With DFT (r2SCAN), we obtain for Co₄Fe₃O₈Zn [R3̄m] a ΔE_f of -1.18 eV/atom.
Calculations on Tl3CdSbO5 [C2/m] with r2SCAN+rVV10 yield a ΔE_f of -1.19 eV/atom.
Calculations on ordered Ga₁.₅Al₀.₅O₃ [Cm] with r2SCANh yield a ΔE_f of -2.42 eV/atom.
Calculations on HOTl [P3m1] with rev-vdW-DF2 yield a ΔE_f of -0.80 eV/atom. When HOTl (phase not stated) is measured, the formation enthalpy is -240.4 kJ/mol (298.15 K).
With r2SCAN+rVV10, we obtain for ClHMnO [P6₃mc] a ΔE_f of -1.56 eV/atom.
Calculations on MgP₂Pd₄ [Cmmm] with r2SCAN+rVV10 yield a ΔE_f of -0.58 eV/atom.
With DFT (r2SCAN), we obtain for Mg₃O₆W [R3̄] a ΔE_f of -2.75 eV/atom.
Calculations on AuCeSb₂ [P4/nmm] with DFT (r2SCAN) yield a ΔE_f of -0.80 eV/atom.